| Compound | System | Theory | Remark | Energy referenced to the polar Pca21 structure [meV per formula unit] |
|---|---|---|---|---|
| tetragonal ZrO2 in P42/nmc with La at 6.25% and Gd at 6.25% of the cation sites and O vacancies at 3.12% of the O sites for charge neutrality | fully relaxed, single Zr28La2Gd2O62 SQS | GGA-PBEsol | the same calculation in r2SCAN+rVV10 missed its lab check; the polar phase is strongly distorted | -33.0 |
| tetragonal P42/nmc ZrO2 co-doped with Gd on 3.12% of cation sites and F on 1.56% of anion sites | fully relaxed, single Zr31GdO63F SQS | r2SCAN+rVV10 | this method missed its lab check | 27.6 |
| m-phase Hf0.5Zr0.5O2 (P21/c) with a titanium content of 18.8% of all cations | fully relaxed, single Hf13Zr13Ti6O64 SQS | r2SCAN+rVV10 | not checked against measurements | -51.7 |
| Al,Ge-codoped m-Hf0.5Zr0.5O2 (P21/c), 12.5% Al and 6.25% Ge per cation site, compensating V_O on 3.12% of O sites | fully relaxed, single Hf13Zr13Al4Ge2O62 SQS | GGA-PBEsol | not checked against measurements; the polar phase is strongly distorted | -76.1 |
| monoclinic polymorph of Hf0.25Zr0.75O2 (space group P21/c) | fully relaxed, single Zr24Hf8O64 SQS | DFT-LDA | not checked against measurements | -41.7 |
| non-polar orthorhombic (Pbcn) Hf0.5Zr0.5O2 with Ge on 3.12% of the cation sites | stress-free, one quasi-random Zr16Hf15GeO64 cell | GGA-PBEsol | not checked against measurements | 69.3 |
| tin-doped o-HfO2 (Pbcn), dopant content 12.5% of cation sites | fully relaxed, single Hf28Sn4O64 SQS | GGA-PBEsol | not checked against measurements | 21.6 |
| non-polar orthorhombic (Pbcn) HfO2 with Ti on 18.8% of the cation sites | stress-free, one quasi-random Hf26Ti6O64 cell | GGA-PBEsol | not checked against measurements | 9.6 |
| silicon-doped tetragonal-phase Hf0.5Zr0.5O2 (P42/nmc), doping level 3.12% of cation sites | fully relaxed, single Zr16Hf15SiO64 SQS | HSE06 on r2SCAN+rVV10 geometries | the same calculation in r2SCAN+rVV10 missed its lab check | 4.8 |
| P42/nmc tetragonal HfO2, Pb on 6.25% of cation sites, compensating O vacancies on 3.12% of O sites | fully relaxed, single Hf30Pb2O62 SQS | HSE06 on r2SCAN+rVV10 geometries | the same calculation in r2SCAN+rVV10 missed its lab check; the tetragonal cell is distorted, and is tetragonal only on average | 12.1 |
| P42/nmc tetragonal Hf0.5Zr0.5O2, Sr on 6.25% of cation sites, compensating O vacancies on 3.12% of O sites | fully relaxed, single Hf15Zr15Sr2O62 SQS | HSE06 on r2SCAN+rVV10 geometries | the same calculation in r2SCAN+rVV10 missed its lab check; the tetragonal cell is distorted, and is tetragonal only on average | -22.3 |
| magnesium-doped HfO2, antipolar orthorhombic phase (Pbca), 6.25% of cation sites doped, 3.12% of oxygen sites vacant as compensation | fully relaxed, single Hf30Mg2O62 SQS | DFT-LDA | not checked against measurements | -10.9 |
| tetragonal P42/nmc phase of HfO2 in which zirconium replaces 25% of the cations and fills consecutive cation planes normal to the polar phase's a axis one at a time | Hf24Zr8O64 supercell, zero stress | r2SCAN+rVV10 | this method missed its lab check | 67.9 |
| non-polar orthorhombic (Pbcn) HfO2 | stress-free | r²SCAN | not checked against measurements | 20.4 |
| Pbcn-phase HfO2 with La and Ta substituting 3.12% and 3.12% of the cations, respectively | fully relaxed, single Hf30LaTaO64 SQS | r2SCAN+rVV10 | not checked against measurements | 54.5 |
| antipolar orthorhombic (Pbca) ZrO2 with V on 12.5% of the cation sites and compensating vacancies on 3.12% of the cation sites | stress-free, one quasi-random Zr27V4O64 cell | GGA-PBEsol | not checked against measurements | 37.8 |
| scandium-doped HfO2, antipolar orthorhombic phase (Pbca), 12.5% of cation sites doped, 3.12% of oxygen sites vacant as compensation | fully relaxed, single Hf28Sc4O62 SQS | DFT-LDA | not checked against measurements | -5.7 |
| antipolar Pbca HfO2 co-doped with 6.25% La on the cation sublattice and 3.12% F on the anion sublattice | fully relaxed, single Hf30La2O62F2 SQS | GGA-PBEsol | not checked against measurements | -10.1 |
| monoclinic (P21/c) HfO2 with Ta on 6.25% of the cation sites and N on 3.12% of the anion sites | stress-free, one quasi-random Hf30Ta2O62N2 cell | r2SCAN+rVV10 | not checked against measurements | -52.9 |
| tetragonal (P42/nmc) ZrO2 with La on 6.25% of the cation sites, Ti on 3.12% of the cation sites and compensating vacancies on 1.56% of the O sites | stress-free, one quasi-random Zr29La2TiO63 cell | HSE06 on r2SCAN+rVV10 geometries | the same calculation in r2SCAN+rVV10 missed its lab check | -11.1 |
| zinc-doped HfO2, antipolar orthorhombic phase (Pbca), 9.38% of cation sites doped, 4.69% of oxygen sites vacant as compensation | fully relaxed, single Hf29Zn3O61 SQS | r²SCAN | not checked against measurements | -8.8 |
| Sn-doped antipolar o-ZrO2 (Pbca) with Sn on 3.12% of cation sites and 3.12% of O sites vacant without charge compensation | fully relaxed, single Zr31SnO62 SQS | HSE06 on r2SCAN+rVV10 geometries | not checked against measurements | 3.7 |
| ytterbium-doped Hf0.5Zr0.5O2, antipolar orthorhombic phase (Pbca), 6.25% of cation sites doped, 1.56% of oxygen sites vacant as compensation | fully relaxed, single Hf15Zr15Yb2O63 SQS | r2SCAN+rVV10 | not checked against measurements | -13.4 |
| Ga,Sc-codoped m-Hf0.5Zr0.5O2 (P21/c), 3.12% Ga and 3.12% Sc per cation site, compensating V_O on 1.56% of O sites | fully relaxed, single Hf15Zr15GaScO63 SQS | GGA-PBEsol | not checked against measurements | -54.4 |